First-principles data

According to r2SCAN+rVV10, SrSe(100) covered by Ga(100) (remark: this method failed a lab check: work of separation) has an interfacial work of separation of 0.60 J m⁻².
According to r2SCAN+rVV10, AlN(10-10) covered by ScN(100) has an interfacial work of separation of 1.81 J m⁻², a shortest film–substrate distance of 1.98 Å and an interfacial dipole energy of -0.70 eV.
According to r2SCAN with HSE06 band edges, ZnO(10-10) contacted by TaRh3 (remark: this method failed its lab check) has an n-type Schottky barrier height of 0.02 eV and a p-type Schottky barrier height of 2.48 eV.
At the r2SCAN+rVV10 level, the Ni(111)/BaO(110) interface (remark: this method failed a lab check: a work of adhesion's change between two substrates) shows an interfacial work of separation of 1.31 J m⁻², an adhesion energy W_ad (capped at twice the metal's surface energy) of 1.31 J m⁻² and an equilibrium wetting angle θ_eq of 118 deg.
At the r2SCAN with hybrid band edges level, GaN with a GaO1.29N0.14 overlayer (remark: a learned potential made the glass; this method failed a lab check: barrier for electrons) shows a conduction-band edge of GaO1.29N0.14 above that of GaN of 0.263 eV.
At the r2SCAN+rVV10 with HSE06 band edges level, cubic CuI(100) on top of MgSiAs2(001), lattice match 2 (remark: not checked against measurements) shows a valence-band edge of CuI above that of MgSiAs2 of 0.57 eV and a conduction-band edge of CuI above that of MgSiAs2 of 1.37 eV.
At the r2SCAN level, ScCo on SiGe(110) shows an interfacial energy of -0.63 J m⁻².
At the r2SCAN with HSE06's opening level, the amorphous-SiO2/mostly crystalline HfO2 interface with an oxide layer of Gd and Sm in a 50:50 ratio at a dose of 3.6×10¹⁴ cations per cm² (remark: a learned potential made the glass; this method failed its lab check; 4f levels left out) shows a computed E_g(slab) of 5.110 eV.